1. bare W(110) surface, ordered monolayer of the alkyne C14H26 (R-C≡CH → RCC* + ½ H2, R = dodecyl): optB88-vdW on rev-vdW-DF2 geometries (remark: not checked against measurements; a small difference, which magnifies errors) reaction energy per added molecule (on going from 3.54 to 4.04 per nm², negative if favourable) -3.9 eV, reaction energy per added molecule (on going from 4.04 to 4.72 per nm², negative if favourable) -4.7 eV
2. bare Mo(110), inhibitor layer of imidazole (bound by imidazole → C3H3N2* + ½ H2), 1.54 nm² cell: RPBE//r2SCAN+rVV10 (remark: r2SCAN+rVV10 missed its lab check on layers' densities and losses) reaction energy per added molecule (from 0 to 0.7 per nm²) -1.24 eV, reaction energy per added molecule (from 0.7 to 1.3 per nm²) -1.14 eV, reaction energy per added molecule (from 1.3 to 2 per nm²) -1.00 eV, reaction energy per added molecule (from 2 to 2.6 per nm²) -0.97 eV, reaction energy per added molecule (from 2.6 to 3.3 per nm²) -0.54 eV, reaction energy per added molecule (from 3.3 to 3.9 per nm²) -0.53 eV